silicon (Si), Se–vacancy pair (SeSi–VSi), μ_tot(q = 0) = 2 μB, μ_tot(q = -1) = 1 μB
functional: DFT-r2SCAN
remark: the spin is unsure; one charge would lose its carrier to a band; such values missed their lab check
E_rel (q = 0, from the q = -1 geometry): 0.16 eV
HR factor, q = 0, starting at the q = -1 geometry: 9.1
ħω_eff, charge state q = 0, along the 0/-1 configuration coordinate: 18 meV
ħω_eff, charge state q = -1, along the 0/-1 configuration coordinate: 17 meV
free-to-bound emission linewidth at 0 K (hole capture in charge state -1): 0.13 eV

β-Si3N4(0001) with 6.0 OH and 6.0 NH per nm², reaction O-H* + Ru(cymene)(chd) → O-Ru(cymene)(chd·H)* (Ru(cymene)(chd) = (1,3-cyclohexadiene)(p-cymene)ruthenium), 1.50 nm² cell
functional: r2SCAN+rVV10
remark: the slab has a lower form
q_Bader of the reacting O atom at the transition state: -1.57 e
q_Bader of the reacting H atom at the transition state: 0.13 e
q_Bader of the reacting Ru atom at the transition state: 0.82 e
q_Bader of the reacting C atom at the transition state: -0.09 e

Al2Ca [Fd-3m], randomly placed Ca atoms on Al sites, 5.9 per 100 lattice sites, or 9% of the Al sites
functional: r2SCAN on PBEsol geometries
density of states at the Fermi level: 0.45 states/(eV atom)

one Au atom on unsupported monolayer h-BN with a four-atom pore (one N and its three neighbours missing), adsorption site, 68-atom periodic sheet
functional: r2SCAN+rVV10
energy of the highest occupied state referenced to the atom-side vacuum level: -6.01 eV
lowest unoccupied molecular orbital (LUMO) energy with respect to the vacuum on the atom's side of the sheet: -5.16 eV

fcc Ir Σ3(111)[1-10] symmetric tilt GB (coherent twin) with P solute, GB solute coverage = 1.3 atoms nm⁻²
functional: DFT-PBEsol
remark: the same calculation in r2SCAN missed its lab check
minimum segregation energy over all sites, relative to the most stable bulk Ir site (negative if bound): -0.20 eV

amorphous In-Ga oxide (In:Ga = 1:1), O atom (bonded to 1 In and 2 Ga; 3.88 Å from the defect) at interstitial H (charge -1; as H on metal; nearest metals Ga at 1.7 Å, In at 2.0 Å, Ga at 2.7 Å, In at 3.3 Å and In at 3.3 Å)
functional: LAK on r2SCAN geometries
remark: such values missed their lab check; a learned potential made the glass; usually not the lowest form at this charge
electric quadrupole coupling constant C_Q of the O-17 nucleus: 5.53 MHz

sinoite (disilicon dinitride oxide), substitutional Mn on the Si site (MnSi), charge-state-specific ground-state geometry
functional: DD-r2SCAN
remark: the supercell may bias an open shell's anisotropy; not checked against measurements
P_min (q = -1, E_F at VBM), lowest principal value of the elastic dipole tensor P_ij (P > 0 for expansion): 4.6 eV
intermediate principal double-force moment of the defect (elastic dipole, positive = expansive), charge -1, Fermi level at the top of the valence band: 9.5 eV
largest eigenvalue of the defect force-dipole tensor at charge -1, with the Fermi level at the valence band edge (positive when the defect expands the lattice): 15.1 eV

CH3NH2 adsorbed on Ru(0001)
functional: detailed balance with unit sticking on optB88-vdW//rev-vdW-DF2
remark: the same calculation in rev-vdW-DF2 missed its lab check on binding energies
lg(k_des/s⁻¹) at T = 200 °C: 2.8
lg(k_des/s⁻¹) at T = 300 °C: 5.2
lg(k_des/s⁻¹) at T = 400 °C: 6.8

a-TiO2 with an OH site density of 4.1 sites/nm², reaction C3H9Si* + H2O → C3H10OSi + H* at a full inhibitor layer of (dimethylamino)trimethylsilane (bound by SiMe3(NMe2) + H* → SiC3H9* + C2H7N; 3.4 per nm²), surface cell area 1.46 nm²
functional: r2SCAN+rVV10
remark: this method missed its lab check on layers' densities and losses; one patch of a glass that a learned potential made
barrier height measured from the adsorbed state: 1.27 eV
transition-state energy referenced to the reactants at infinite separation: 0.80 eV
reaction energy from the separated reactants to the adsorbed products: -0.39 eV
reaction energy including product desorption, relative to the separated reactants: 0.58 eV
gaseous product desorption energy: 0.97 eV

interstitial O2 in an amorphous In–Ga–Zn oxide with atomic ratio In:Ga:Zn = 5:1:3, charge -1, as a superoxide ion, with O bonded to Zn at 2.15 Å, In at 2.43 Å, and O bonded to In at 2.50 Å
functional: DFT-r2SCAN
remark: a learned potential made the glass
O–O bond distance: 1.322 Å
highest local vibrational mode frequency of the defect (harmonic, frozen host): 1184 cm-1
mean atoms-in-molecules (AIM) charge of that oxygen: -0.40 e

Ta(NH3)Br5* isomerization to Ta(HBr)(NH2)Br4* on ε-TaN(10-11) (N termination)
functional: harmonic transition-state theory on RPBE//rev-vdW-DF2
remark: the path may rise further; only an estimate, as no saddle converged
log10 of the forward rate constant in s⁻¹ at 200 °C: 0.4
log10 of the forward rate constant in s⁻¹ at 300 °C: 2.6
log10 of the forward rate constant in s⁻¹ at 400 °C: 4.2

4H-silicon carbide, substitutional Cu on the Si site (CuSi), 4H polytype, charge 0, spin 3/2, on the hexagonal site of Si, about C3v symmetry, nucleus: C with 3 Si at 1.86 Å and 1 Cu at 2.02 Å, 2.02 Å from the atom with the most spin
functional: r2SCAN on HSE06 geometries
remark: in a test radical the isotropic part was over 25% off the all-electron value
A_iso(¹³C): 26.3 MHz
¹³C anisotropic hyperfine parameter b (A∥ = a + 2b): 10.7 MHz